Simulation summary

According to r2SCAN+rVV10 with HSE06 band edges, the wurtzite-stannite Cu<sub>2</sub>MgSiSe<sub>4</sub>(110)/hexagonal ZnO(10-10) heterojunction has a valence band lineup (film measured from the substrate) of 1.46 eV and a conduction band lineup (film measured from the substrate) of 1.06 eV.